Simulation summary

crystal & case & functional & remark & nuclear quadrupole coupling constant C_Q of ¹⁷O [MHz] & quadrupolar asymmetry \\
\hline
non-crystalline InGaZnO4 & O atom (bonded to 3 In and 1 Ga; 2.61 Å from the defect) at an O vacancy holding one H (charge +1; as H on metal; the missing O was bonded to 1 In and 3 Zn; nearest metals Zn at 1.9 Å, Zn at 2.0 Å, In at 2.0 Å, Zn at 2.8 Å and Zn at 3.3 Å) & r2SCAN & such values missed their lab check; a learned potential made the glass; includes a lasting rearrangement of the glass & -2.69 & 0.75 \\